Simulation summary

hexagonal ZrAlSiN in #186, with the lattice vectors of AlTiSiN
functional: DFT (PBEsol)
room-temperature resistivity: 43.4 μΩ-cm

monoclinic VTaMg4As6 in #8
functional: DFT (r2SCAN)
mass density: 4.191 g/cm³
mean nearest-neighbour (NN) spacing: 2.455 Å
cell parameter a: 7.321 Å
lattice parameter b: 12.44 Å
c lattice constant: 6.773 Å
β (conventional cell): 90.11 deg

MgZnS2 in R3m
functional: PET-MAD-S 1.6 (machine-learned potential)
mean atomic volume: 21.1 Å^3/atom

tetragonal ordered Sr0.5Ca0.5Ag in #123
functional: hybrid DFT (HSE06)
remark: doubtful: the k-mesh, or the interpolation on it, may be too coarse
Fermi-surface average of vF: 5.533 10⁵ m/s

orthorhombic CuCsS in #63
functional: DFT (PBEsol)
total (electronic + ionic) dielectric constant: 8.2

KNaZn2P2 in P-3m1
functional: DFT (LDA)
orientationally averaged effective hole mass (harmonic average): 0.204 m0

tetragonal ZnMg5O6 in #123, +3% biaxial strain parallel to (001)
functional: HSE06+BSE
BSE refractive index at 589 nm: 1.883

hexagonal Zn2K2PAs in #187
functional: DFT (PBEsol)
bulk elastic modulus: 38 GPa

LuWO4 in P2/c
functional: DFT (r2SCAN)
lowest ω_opt(Γ) (< 0 if imaginary): 81.98 cm^-1

InAl4PAs4 in R3m
functional: AM05
electron effective mass: 0.34 m0

orthorhombic PdCa2O4 in #65
functional: hybrid DFT (HSE06)
computed smallest direct gap: 3.210 eV
orientationally averaged effective hole mass (harmonic average): 1.553 m0

PbCaO2 in Pnma, at 8 GPa
functional: hybrid DFT (HSE06)
computed electronic band gap: 2.88 eV

trigonal Pt2Au in #164
functional: DFT (PBEsol)
remark: without LO-TO splitting
highest-frequency Γ mode without LO–TO splitting: 160 cm^-1

rhombohedral Zn3Pb2S2Se3 in #160, with the lattice vectors of Hg2Zn3S2Se3
functional: DFT (PBEsol)
computed smallest direct gap: 1.201 eV

rhombohedral Mg3N2 in #167
functional: optB88-vdW
computed electronic band gap: 1.11 eV
observed: Mg3N2 (anti-bixbyite, Ia-3): band gap 2.8 eV

cubic RuCa2H6 in #225, with the lattice vectors of Sr2RuH6
functional: hybrid DFT (HSE06)
computed electronic band gap: 3.61 eV